Computed values

Q: What does PET-OMat-S (machine-learned potential) give for TiVO4 (Pc) (-3% biaxial strain in the (010) plane)?
A: The strain energy per atom is 17.37 meV per atom and the average in-plane stress (tensile positive) is -8.472 GPa.

Q: What does MACE-MPA-0+D3(BJ) (machine-learned potential) give for 3R-MoSSe (+2% axial strain in the [11$\bar{2}$0] direction)?
A: The strain energy per atom is 4.991 meV per atom and the stress along the uniaxial loading direction (positive for tension) is 4.193 GPa.

Q: What does LDA give for GaAl$_{2}$N$_{3}$ (Immm, no. 71) (+1.6% axial strain in the [100] direction)?
A: The strain energy per atom is 3.321 meV per atom and the stress along the uniaxial loading direction (positive for tension) is 7.690 GPa.

Task: estimate the GFN1-xTB (tight binding) result for Si4GeSn3 (Cmm2) (+1.6% biaxial strain in the (001) plane, other dimensions held).
Answer: strain energy per atom 6.262 meV per atom and average in-plane stress (tensile positive) 2.397 GPa

Task: estimate the GFN1-xTB (tight binding) result for CdZnGa$_{4}$O$_{8}$ (F$\bar{4}$3m, no. 216) (+2.4% strain along [110], no Poisson relaxation).
Answer: strain energy per atom 2.717 meV per atom and stress along the uniaxial loading direction (positive for tension) 2.962 GPa

Q: What does PET-OMAD-S (machine-learned potential) give for BaGa$_{2}$As$_{2}$ (P2$_{1}$/c, no. 14) ((010) biaxial strain, ε = -1.5%)?
A: The strain energy per atom is 3.025 meV per atom and the average in-plane stress (tensile positive) is -1.295 GPa.

Q: What does PET-MAD-S 1.6 (machine-learned potential) give for Cd2SSe (P3m1) (+1.5% uniaxial strain along [11-20], other dimensions held)?
A: The strain energy per atom is 1.385 meV per atom and the stress along the uniaxial loading direction (positive for tension) is 1.124 GPa.

Q: What does MACE-MPA-0 (machine-learned potential) give for Ni (Fm-3m) (+1.6% uniaxial strain along [001])?
A: The strain energy per atom is 1.372 meV per atom and the stress along the uniaxial loading direction (positive for tension) is 2.562 GPa.